First-principles data

Compound & Symmetry & Case & Theory & Remark & Charge-state transition level (1+/0) referenced to the VBM [eV] & Charge-state transition level (1+/0) under the CBM [eV] & Charge-state transition level (0/1-) referenced to the VBM [eV] & Charge-state transition level (0/1-) under the CBM [eV] & Charge-state transition level (1-/2-) referenced to the VBM [eV] & Charge-state transition level (1-/2-) under the CBM [eV] \\
\hline
cristobalite-like germanium diselenide & I-42d, tetragonal & Pd(Ge) center & r2SCAN+rVV10 with HSE06 band edges & less sure for a partly filled d or f shell & 0.25 & 2.12 & 0.92 & 1.46 & 1.63 & 0.75 \\